Calculated properties

## Fr2ZnTe2 in Ibam
DFT (PBEsol) results
remark: doubtful
hole mass (harmonic mean over directions): 0.940 m_e

## BaLi2Se2 in I4/mmm
DFT (PBEsol) results
hole mass (harmonic mean over directions): 0.546 m_e
shear modulus (Hill average): 24.85 GPa
Young's modulus (Hill average): 62.05 GPa
elastic constant C11: 89.40 GPa
elastic constant C12: 11.03 GPa

## CaAsH in P21/m
MGGAC results
hole mass (harmonic mean over directions): 0.335 m_e

## SrCaCdAsP in Cmc21
vdW-DF-cx results
hole mass (harmonic mean over directions): 0.209 m_e

## Ca3Al2Se6 in R3
optB86b-vdW results
hole mass (harmonic mean over directions): 2.727 m_e

## LaAu5F8 in I-4m2
DFT (PBEsol) results
hole mass (harmonic mean over directions): 1.423 m_e

## KAlS3 in Cmc21
DFT-LDA results
hole mass (harmonic mean over directions): 0.259 m_e

## In2Ga2AsSbP2 in Pm
MS2 results
hole mass (harmonic mean over directions): 0.132 m_e
energy of mixing from In2Ga2AsSb3 and In2Ga2AsP3 in the Pm structure: 9.284 meV/atom

## K2Mg2PAs in P4mm
HSE06 hybrid DFT results
remark: doubtful
hole mass (harmonic mean over directions): 0.686 m_e

## Au2Al2Se3S in Pm
r2SCAN+rVV10+SOC results
hole mass (harmonic mean over directions): 0.314 m_e
energy of mixing from AuAlS2 and AuAlSe2 in the Pccm structure: 1.136 meV/atom

## Li2AlGaS3Se in P1
r2SCAN meta-GGA results
hole mass (harmonic mean over directions): 0.692 m_e
highest zone-centre vibration of the computed cell: 433.4 cm⁻¹
energy of mixing from Li2Ga2S3Se and Li2Al2S3Se in the C2 structure: 0.824 meV/atom

## RaHfO3 in Pm-3m
HSE06 hybrid DFT results
remark: doubtful
hole mass (harmonic mean over directions): 1.287 m_e

## Cs2NaLi3F6 in C2
HSE06 hybrid DFT results
remark: doubtful
hole mass (harmonic mean over directions): 1.627 m_e

## Y2ScAu3O6 in C2/m
r2SCAN+D3(BJ) results
remark: doubtful
hole mass (harmonic mean over directions): 0.516 m_e

## CaPb2MoO6 in C2/m
DFT (PBEsol) results
hole mass (harmonic mean over directions): 0.713 m_e
shear modulus (Hill average): 37.23 GPa
Young's modulus (Hill average): 100.1 GPa
Poisson's ratio (Hill average): 0.344
longitudinal speed of sound in a polycrystal: 4.511 km/s

## ordered CdS0.2Se0.8 in I-4
DFT (PBEsol) results
hole mass (harmonic mean over directions): 0.159 m_e
shear modulus (Hill average): 15.85 GPa
Young's modulus (Hill average): 43.31 GPa
elastic constant C11: 70.92 GPa
elastic constant C12: 42.71 GPa